Calculated properties

With DFT (r2SCAN), we obtain for trigonal Rb3AcV2O8 (P-3m1) a hole effective mass m_h* in the (001) plane of 5.7 m0 and a m_h* along c of 10 m0.